Cd2SnGeN4 (space group Pmn21) / r²SCAN+rVV10 / average volume per atom: 14.2 Å³/atom